Calculations on Ag1 Co1 Ni1 Sb4 (space group C2/m) with DFT-r2SCAN yield a minimum distance from Co to its nearest neighbors of 2.572 Å and a longest Co bond length in the first coordination shell of 2.834 Å. Calculations on Cs1 Hg2 Te4 Tl1 (space group I222) with DFT-PBEsol yield a m<sub>e</sub>* of 0.28 mₑ. With DFT (LDA), we obtain for B2 Fe1 Ir1 Sc1 (space group I-4m2) a near-Fermi-level density of states (DOS, window half-width ≈ 0.2 eV) of 0.746 states/eV per atom, a near-E<sub>F</sub> spin polarization of -12.46 % and a largest on-site spin moment of 0.400 μB. Calculations on Sr3Ru2O7 (space group I4/mmm) (-0.8% biaxial strain in the (001) plane) with DFT-PBEsol yield a magnetic moment per atom of 0.17 μB per atom.